Q: What does HISS give for an O vacancy in amorphous InGaZnO4 of low density (5.24 g/cm³) (168-atom sample no. 7, Fermi level at the conduction band minimum, against ½O2) (remark: a learned potential made the glass; not checked against measurements; corrected for the glass's own relaxation; a lower path may be missing)?
A: The sum of the lowest formation energy and the long-range migration barrier, charge +2 is 4.74 eV.